Computed values

Crystal  System  Theory  Remark  Result
HfCl4 adsorbed on bare anatase TiO2(001)  coverage 0.78 per nm², intact  r2SCAN+rVV10  the real surface's reconstruction is left out; a bond of the surface opens  deformation energy of the surface 2.63 eV; E(adsorbate in adsorbed geometry) − E(relaxed free adsorbate) 3.16 eV; interaction energy (E_int) of the distorted fragments, adsorbate and surface -9.89 eV; adsorption energy contribution from nonlocal vdW correlation -0.53 eV; ΔZPE of adsorption 0.04 eV; top harmonic vibrational wavenumber of the adsorbate 375 cm^-1
Hf(NMe2)4 adsorbed on Ge(100)-(2×1), with one OH and one H on each dimer, and every OH on the same side of the row  undissociated, 0.78 molecules/nm²  r2SCAN+rVV10  at best metastable, as a reacted form is lower in r2SCAN+rVV10  deformation energy of the surface 0.15 eV; E(adsorbate in adsorbed geometry) − E(relaxed free adsorbate) 0.55 eV; interaction energy (E_int) of the distorted fragments, adsorbate and surface -1.99 eV; adsorption energy contribution from nonlocal vdW correlation -0.68 eV
BF3 adsorbed on the clean C54 TiSi2(001) surface  undissociated, 0.64 molecules/nm²  r2SCAN+rVV10  the thin slab distorts; the surface is metastable, as it has a lower form  deformation energy of the surface 0.29 eV; E(adsorbate in adsorbed geometry) − E(relaxed free adsorbate) 2.59 eV; interaction energy (E_int) of the distorted fragments, adsorbate and surface -4.05 eV; adsorption energy contribution from nonlocal vdW correlation -0.21 eV; ΔZPE of adsorption -0.02 eV; top harmonic vibrational wavenumber of the adsorbate 1182 cm^-1
Ru(EtCp)2 adsorbed on bare InP(110)  undissociated, 0.68 molecules/nm²  r2SCAN+rVV10  -  deformation energy of the surface 0.09 eV; E(adsorbate in adsorbed geometry) − E(relaxed free adsorbate) 0.07 eV; interaction energy (E_int) of the distorted fragments, adsorbate and surface -1.17 eV; adsorption energy contribution from nonlocal vdW correlation -0.59 eV
SiMe3(NMe2) adsorbed on hydroxylated wurtzite ZnO(0001), with 5.6 bridging OH per nm²  undissociated, 0.92 molecules/nm²  r2SCAN+rVV10  the slab has an unscreened polarization field; a bond of the surface opens  deformation energy of the surface 0.71 eV; E(adsorbate in adsorbed geometry) − E(relaxed free adsorbate) 0.26 eV; interaction energy (E_int) of the distorted fragments, adsorbate and surface -1.96 eV; adsorption energy contribution from nonlocal vdW correlation -0.62 eV
Ta(NtBu)(NEt2)3 adsorbed on Mo(110), with half a layer of O in threefold hollows (2×1)  coverage 0.55 per nm², intact  r2SCAN+rVV10  -  deformation energy of the surface 0.79 eV; E(adsorbate in adsorbed geometry) − E(relaxed free adsorbate) 2.59 eV; interaction energy (E_int) of the distorted fragments, adsorbate and surface -5.63 eV; adsorption energy contribution from nonlocal vdW correlation -1.77 eV
Hf(MeCp)2Me(OMe) adsorbed on amorphous Si3N4 with 4.3 NH2 and 4.3 NH per nm²  undissociated, 0.43 molecules/nm²  r2SCAN+rVV10  one small patch, and a learned potential made the glass; the surface is metastable, as it has a lower form  deformation energy of the surface 0.03 eV; E(adsorbate in adsorbed geometry) − E(relaxed free adsorbate) 0.09 eV; interaction energy (E_int) of the distorted fragments, adsorbate and surface -1.12 eV; adsorption energy contribution from nonlocal vdW correlation -0.65 eV
BuOH adsorbed on hydroxylated monoclinic ZrO2(-111), with 4.5 bridging OH per nm²  undissociated, 0.75 molecules/nm²  r2SCAN+rVV10  a bond of the surface opens  deformation energy of the surface 0.72 eV; E(adsorbate in adsorbed geometry) − E(relaxed free adsorbate) 0.25 eV; interaction energy (E_int) of the distorted fragments, adsorbate and surface -2.50 eV; adsorption energy contribution from nonlocal vdW correlation -0.37 eV
NH3 on the bare titanium (0001) surface  undissociated, 0.84 molecules/nm²  r2SCAN+rVV10  the slab's magnetism is unchecked; the slab's magnetism is probably much exaggerated  deformation energy of the surface 0.17 eV; E(adsorbate in adsorbed geometry) − E(relaxed free adsorbate) 0.00 eV; interaction energy (E_int) of the distorted fragments, adsorbate and surface -1.17 eV; adsorption energy contribution from nonlocal vdW correlation -0.13 eV; ΔZPE of adsorption 0.08 eV; top harmonic vibrational wavenumber of the adsorbate 3539 cm^-1
acetic acid adsorbed on Si(110), with one H on each top Si atom  coverage 0.80 per nm², intact  r2SCAN+rVV10  at best metastable, as a reacted form is lower in r2SCAN+rVV10  deformation energy of the surface 0.01 eV; E(adsorbate in adsorbed geometry) − E(relaxed free adsorbate) 0.00 eV; interaction energy (E_int) of the distorted fragments, adsorbate and surface -0.28 eV; adsorption energy contribution from nonlocal vdW correlation -0.15 eV
H2O2 on an amorphous InGaZnO4 film surface with [OH] = 6.9 nm⁻²  undissociated, 0.86 molecules/nm²  r2SCAN+rVV10  one small patch, and a learned potential made the glass; the surface is metastable, as it has a lower form  deformation energy of the surface 0.28 eV; E(adsorbate in adsorbed geometry) − E(relaxed free adsorbate) 0.11 eV; interaction energy (E_int) of the distorted fragments, adsorbate and surface -1.73 eV; adsorption energy contribution from nonlocal vdW correlation -0.28 eV; ΔZPE of adsorption 0.06 eV; top harmonic vibrational wavenumber of the adsorbate 3127 cm^-1
HI adsorbed on bare Ir(111)  coverage 0.98 per nm², intact  r2SCAN+rVV10  at best metastable, as a reacted form is lower in r2SCAN+rVV10  deformation energy of the surface 0.07 eV; E(adsorbate in adsorbed geometry) − E(relaxed free adsorbate) 0.01 eV; interaction energy (E_int) of the distorted fragments, adsorbate and surface -0.86 eV; adsorption energy contribution from nonlocal vdW correlation -0.31 eV; ΔZPE of adsorption 0.03 eV; top harmonic vibrational wavenumber of the adsorbate 2129 cm^-1